Simulation summary

reaction Ru(CH2CHCHCH2)(PhEt)* + O* → Ru(CH2CHCHCH2)* + cyclo[C(CH2CH3)(O)CHCHCHCHCH]* on Ru(0001) precovered with 7.5 O per nm², 1.59 nm² cell, PhEt: ethylbenzene
functional: harmonic transition-state theory on r²SCAN+rVV10//rev-vdW-DF2
remark: the same calculation in rev-vdW-DF2 missed its lab check on clean surfaces' barriers; an adsorbate's ring lies on the surface, and has nearly left its metal; an adsorbed state may be short-lived; the barrier may be far too high, as the path may not begin at the reactant's lowest pose; the barrier may be too low, as DFT didn't follow the whole path; DFT didn't follow the whole path; may be too fast, as any rise to the separated fragments isn't counted
log10 of the forward reaction rate per site in s⁻¹ at unit coverages and 200 °C: -3.7
log10 of the forward reaction rate per site in s⁻¹ at unit coverages and 300 °C: -0.8
log10 of the forward reaction rate per site in s⁻¹ at unit coverages and 400 °C: 1.2

amorphous indium gallium zinc oxide with an atomic ratio of In:Ga:Zn = 2:3:1, Zn atom (bonded to 4 O; 2.68 Å from the defect) at interstitial H (charge -1; as H on metal; nearest metals In at 1.7 Å, Zn at 2.7 Å, Zn at 2.9 Å, Ga at 3.3 Å and Ga at 3.8 Å)
functional: r2SCAN
remark: such values missed their lab check; a learned potential made the glass; usually not the lowest form at this charge; includes a lasting rearrangement of the glass
⁶⁷Zn NQCC (C_Q): -16.8 MHz
EFG asymmetry parameter η: 0.25

sulfur diffusion along the CSL heterointerface of Ru(0001) and Ti-terminated TiN(111), 16:13 heterointerface supercell, azimuthal angle 13.9°, misfit strain of 0.3% and 0.3% accommodated in TiN
functional: RPBE
remark: the same calculation in r2SCAN missed its lab check; an idealized interface
migration energy of the substitutional sulfur–ruthenium vacancy complex along [2-1-10]: 2.58 eV
migration energy of the substitutional sulfur–ruthenium vacancy complex along [01-10]: 2.58 eV
sulfur interstitial or interstitialcy migration barrier in the [2-1-10] direction: 1.64 eV
sulfur interstitial or interstitialcy migration barrier in the [01-10] direction: 1.64 eV

the reaction SiH2Cl2* → SiHCl2* + H* on Ni/Si-terminated NiSi(111) precovered with 1.9 Me-amd per nm², 1.54 nm² cell, Me-amd: N,N'-dimethylacetamidinate
functional: RPBE//rev-vdW-DF2
remark: not checked against measurements; an adsorbed state may be short-lived; the layer rearranges into a higher form than its reference, and a lower one may exist; the search may have missed a lower arrangement of the layer
ΔE_rxn (species adsorbed separately): -1.34 eV

wet-etch reaction in which aqueous F⁻ breaks the Si-Si bond of silicon modeled as a Si(SiH3)(OH)2-SiH3 cluster, no further explicit waters, etchant at 1 mol/L, associative path
functional: r²SCAN-D4/SMD//B3LYP-D4
remark: this method missed its lab check; with so few waters the separated reactants lie too high, so the etchant seems too reactive
ΔG of the product complex vs. separated reactants (25 °C): -145.9 kJ mol⁻¹

aqueous conversion of [VF2(OH)2(H2O)2]⁻ (distorted octahedral, triplet) to [VF2(OH)2(H2O)]⁻ (trigonal bipyramidal, triplet), stoichiometry completed with H₂O(l)
functional: LC-ωPBE-D3(BJ)/SMD//B3LYP-D4 with no outer waters
remark: not checked against measurements
standard free energy change ΔG° at 25 °C: -15.3 kJ mol⁻¹

wurtzite-type AlN with calcium substituted on 16.7% and silicon on 16.7% of the cation sites, (0001) film, equibiaxial strain -2%, one SQS realization (Al32Ca8Si8N48), lowest unconstrained path found for polarization switching in 48 f.u.
functional: HSE06 on r²SCAN+rVV10 geometries
theoretical energy band gap (at the transition state): 3.5 eV

Ge-I, Pd_Ge defect, total spin moment of 0 μB in the 0 charge state and 1 μB in the -1 charge state
functional: HISS
remark: the spin is unsure; the carrier changes its orbital on the way; such barriers missed their lab check, and real ones can be far lower
nonradiative electron capture barrier in the Marcus approximation, charge state 0 before capture: 0.21 eV

chlorine-terminated silicon (111) surface with one Cl on each topmost atom, one impact of a neutral 25 eV Ar atom, at normal incidence onto a 0 K slab, aimed 0.1 Å from the highest Si, flight line 0.10 Å from Cl (2.1 Å above the top) and 0.10 Å from Si (at the top), depth below the top host atom, heights above it negative
functional: r²SCAN molecular dynamics
remark: one trajectory, not a mean
depth of the projectile at t = 68.8 fs: -3.80 angstrom
depth of the projectile at t = 97.2 fs: -4.33 angstrom
depth of the projectile at t = 128.1 fs: -4.90 angstrom

the transition state of the gas-phase abstraction Ir(EtCp)(CO)2 + OH → Ir(cyclo[C(CH2CH2)CHCHCHCH])(CO)2 + H2O, doublet path
functional: ωB97X-D3(BJ)
C-H distance (breaking bond): 1.23 angstrom
bond order (Mayer) of the C–H bond undergoing cleavage: 0.66
r(O–H) for the bond being formed: 1.29 angstrom
O–H Mayer bond order (forming bond): 0.41

TiAlN2 (I4_1/amd), C_i defect, alternative low-energy site, C replacing and ejecting N, neighbours 3 Al + 3 Ti, displaced N host atoms, 0.04 Å from closest ideal N position
functional: r²SCAN+rVV10 on rescaled r²SCAN geometries
remark: not checked against measurements
relative energy above the r2SCAN lowest-energy site, where C has 1 N nearest neighbors and host N atoms are relaxed off their lattice sites, no ZPE: 0.09 eV

Al–N bond cleavage in Al(OH)2(H2O)-NH2 (a cluster model of AlN) by HCl in aqueous solution, extra explicit H2O: 3, etchant: 1 mol/L, preassociated, pathway: metal binds incoming ligand first
functional: LC-ωPBE-D3(BJ)/SMD//B3LYP-D4
remark: this method missed its lab check; the metal has fewer neighbors than in many solids, so may react far more easily than its film; the metal may hold too few waters; ωB97M-V's barriers on metals are below measured ones
Gibbs free energy of activation ΔG‡ at 25 °C for the greatest climb from the reactants or any previously reached minimum: 43.0 kJ mol⁻¹
lg(k/s⁻¹) per bond from Eyring theory at 25 °C and c(preassociated etchant) = 1 mol/L: 5.3

ZrO2 in the antipolar Pbca structure, dual-substituted on the cation sublattice with 6.25% La and 6.25% Nb, epitaxial constraint: polar phase (001), biaxial strain 0%, orientation of lowest energy for this phase, 1 SQS, Zr28La2Nb2O64
functional: PBEsol
remark: not checked against measurements
total energy difference with respect to the Pca2_1 ferroelectric film: -8.4 meV per formula unit

AlAs (F-43m), under a constant hydrostatic pressure of 4 GPa, in shear on (111) along [11-2], other stresses relaxed, stress and strain counted from the hydrostatic state
functional: RPBE
Cauchy shear stress τ under 21% shear deformation: 4.26 GPa
Cauchy shear stress τ under 24.5% shear deformation: 4.56 GPa
Cauchy shear stress τ under 28% shear deformation: 4.75 GPa
Cauchy shear stress τ under 31.5% shear deformation: 4.78 GPa
Cauchy shear stress τ under 35% shear deformation: 4.73 GPa
Cauchy shear stress τ under 38.5% shear deformation: 4.55 GPa

monoclinic ZrO2(-111) hydroxylated with 2.3 terminal and 2.3 bridging OH plus 2.3 H2O per nm², etch step HBr(g) → Br (on 1 Zr) + H (on 1 O) (HBr splitting its H-Br bond, starting over Zr and O), A_cell = 1.33 nm²
functional: HSE06-D3(BJ)//r²SCAN+rVV10
remark: not checked against measurements
adsorption energy ΔE_ads of the unreacted species (more negative = more strongly bound): -0.47 eV
relative energy of the product (separated reactants = 0): -1.84 eV
energy change for the same dissociation from isolated reactants to the lowest-energy product found, in any bonding arrangement: -1.89 eV

(101) face of alpha-cristobalite SiO2 carrying 4.9 hydroxyls per square nanometre as single silanols, Mn atom (in HMnS; bonded to S, and to 2 O of the surface) of the adsorbed product of the step O-Mn(EtCp)* + H2S → O-Mn(SH)* + EtCpH (earlier: Mn(EtCp)2 binds at O-H and loses EtCp as EtCpH), coverage = 0.61/nm2
functional: PBEsol ΔSCF on r²SCAN+rVV10 geometries
remark: not checked against measurements; the product may have lower forms; less sure, as electrons probably drifted into a level that the hole pulls down; about the mean of a spin-split line; less sure for a transition metal in a compound
core-level Mn 2p3/2 binding-energy shift (relative to Mn bonded to 8 C in gaseous Mn(MeCp)(CO)3): 0.46 eV

RhSi (Pnma), C trapped at a vacancy of Si, C next to 5 Rh
functional: r2SCAN
remark: rough, from a coarse k-mesh
relaxation volume: -4.4 Å^3

a single Rh adatom on Ag(100)
functional: transition-state theory on r²SCAN+rVV10
remark: this method missed its lab check on barriers; the prefactor is assumed, and may be tenfold off
adatom-surface atom exchange rate per path at 25 °C: 6300 s⁻¹
adatom-surface atom exchange rate per path at 100 °C: 360000 s⁻¹
adatom-surface atom exchange rate per path at 250 °C: 3.5e+07 s⁻¹
adatom-surface atom exchange rate per path at 400 °C: 4.5e+08 s⁻¹

the aqueous cleavage of the Si-Sb bond of Si(OH)3-SbH2 (a cluster model of antimony-doped silicon) by F⁻, 3 further explicit waters, etchant at 1 mol/L, associative path
functional: r²SCAN-D4/SMD//B3LYP-D4
remark: this method missed its lab check; no saddle was found, so a constrained structure stands in for it
Gibbs energy at 25 °C of the second transition state, where the silicon–antimony bond breaks, referenced to infinitely separated reactants: 15.3 kJ mol⁻¹

atom of carbon bound to the Si-terminated (112) face of tetragonal WSi2 already covered with 14.5 extra silicon atoms per square nanometer, slab cell with a surface area of 1.24 nm²
functional: rev-vdW-DF2
remark: the search may have missed a lower arrangement of the layer
Bader net charge Q_ads: -2.48 e
work function change upon adsorption, ΔΦ: -0.14 eV
highest harmonic vibrational frequency of the adsorbate: 813 cm⁻¹

a-InGaO (In:Ga = 1:1), O atom (neighbours Ga at 1.82 Å (which has 5 O), In at 2.19 Å (5 O), In at 2.23 Å (6 O), In at 2.58 Å (7 O); 2.36 Å from the defect) at an O vacancy with one H 2.4 Å away (charge -1; as H on metal; the missing O was bonded to 1 In and 2 Ga; the metals nearest to the vacant site are Ga at 1.3 Å, In at 1.9 Å, Ga at 2.2 Å, Ga at 3.6 Å and In at 3.6 Å)
functional: r2SCAN
remark: not checked against measurements; a learned potential made the glass; metals trap two of the electrons, and in HSE06 such forms are almost never as stable as charge +1; without the cell's charged background, about 0.2 eV higher per unit of positive charge; with the core hole its sign may differ
initial-state contribution to the O 1s binding energy shift from the average over O atoms in the defect-free film: -0.54 eV
initial-state O 1s core-level binding energy shift relative to the same atom in the defect-free structure: -1.11 eV

gaseous Nb(CF3)Cl4⁻, doublet, anion of: tetrachloro(trifluoromethyl)niobium
functional: ωB97X-D3(BJ)
θ_max(Cl–Nb–Cl): 124 °

S adsorbed on Si-terminated IrSi(011), axes b < a < c, 1.3 S atoms/nm², most stable site
functional: rev-vdW-DF2
height of S relative to the top atomic plane of the clean surface: 1.15 angstrom
shortest S–Si distance: 2.18 angstrom
shortest S–Ir distance: 2.42 angstrom
Bader net atomic charge Q(S): -0.69 e

gaseous NbF4(SMe2), name: (dimethyl sulfide)tetrafluoroniobium
functional: ωB97M-V//ωB97X-D3(BJ)
remark: not checked against measurements
adiabatic ionization energy: 7.18 eV

tetragonal SrTiO3, Os_Ti defect, charge +1, spin 3/2, about C1 symmetry, nucleus: Os with 6 O at 1.93 to 1.96 Å, part of the defect and with the most spin
functional: DD-PBE0 on HSE06 geometries
remark: transition-metal guests' couplings missed their lab check; some of the distortion may be the host's own; the orbital term is left out, and may be large; the isotropic part lacks core polarization
dipolar hyperfine coupling constant T of ¹⁸⁹Os (A∥ = A_iso + 2T): 0.16 MHz

a-GaZnO (Ga:Zn = 1:5), O atom (bonded to 4 Zn; 2.90 Å from the defect) at an O vacancy holding one H (charge +1; as H on metal; the missing O was bonded to 2 Ga and 1 Zn; nearest metals Ga at 1.7 Å, Zn at 2.0 Å, Ga at 2.9 Å, Zn at 3.1 Å and Ga at 3.4 Å)
functional: r2SCAN
remark: not checked against measurements; a learned potential made the glass; without the cell's charged background, about 0.2 eV higher per unit of positive charge; with the core hole its sign may differ
initial-state contribution to the O 1s binding energy shift from the average over O atoms in the defect-free film: 0.23 eV
initial-state O 1s core-level binding energy shift relative to the same atom in the defect-free structure: 0.08 eV

a single Zr adatom at a B step (with a triangular microfacet) of Rh(111)
functional: transition-state theory on RPBE with PBEsol's prefactor
remark: the same calculation in r2SCAN+rVV10 missed its lab check on barriers
rate constant k(25 °C) per path for terrace hops: 6.7e+07 s⁻¹
rate constant k(100 °C) per path for terrace hops: 5.4e+08 s⁻¹
rate constant k(250 °C) per path for terrace hops: 5.9e+09 s⁻¹
rate constant k(400 °C) per path for terrace hops: 2.2e+10 s⁻¹

antipolar Pbca-Hf0.5Zr0.5O2 with 6.25% of the host cations replaced by barium and 3.12% of the oxygen sites left vacant to compensate, epitaxial constraint: polar phase (001), biaxial strain -2%, orientation of lowest energy for this phase, 1 SQS, Hf15Zr15Ba2O62
functional: HSE06 on r²SCAN+rVV10 geometries
remark: not checked against measurements
theoretical energy band gap (counting any defect levels): 5.5 eV

β-phase ZrF4(100) with a single added ZrF4 unit, ligand transfer F* + Si(CH3)4 → CH3* + SiF(CH3)3, which hands CH3 to the added Zr atom (originally bonded to 6 F), 1.54 nm² slab cell
functional: r²SCAN+rVV10
remark: not checked against measurements
adsorption energy E_ads prior to reaction, with negative values for exothermic adsorption: -0.47 eV
ΔE (separated reactants → separated products): 0.75 eV
reaction energy to the adsorbed products, referenced to the separated reactants, excluding desorption: -0.14 eV
desorption energy (E_des) of the gas-phase product: 0.89 eV

gaseous V(O)Me3, name: trimethyloxovanadium
functional: binary-encounter-Bethe (BEB) theory on G0W0 levels//ωB97X-D3(BJ)
remark: not checked against measurements
total electron impact ionisation cross-section at 12 eV: 0.423 Å²
total electron impact ionisation cross-section at 15 eV: 1.93 Å²
total electron impact ionisation cross-section at 20 eV: 5.44 Å²
total electron impact ionisation cross-section at 30 eV: 10.3 Å²
total electron impact ionisation cross-section at 50 eV: 14.3 Å²
total electron impact ionisation cross-section at 70 eV: 15.2 Å²

the reaction H2O* → OH* + H* on Ir(111) precovered with 1.9 (EtCp) per nm², 1.61 nm² cell
functional: rev-vdW-DF2
O–H distance in the transition state, breaking bond: 1.41 angstrom
TS imaginary mode frequency with a frozen slab (absolute value): 1084 cm⁻¹
net QTAIM charge on the adsorbate in the transition state: -0.23 e
ΔE_ZPE‡ for the forward reaction: -0.13 eV

InAlP2 (P-4m2), Si on P's site
functional: G0W0 from r²SCAN + r²SCAN relaxation energies
remark: not converged with the cell's size; a charge may not be stable; not checked against measurements
(+1/0) CTL above the VBM: 0.15 eV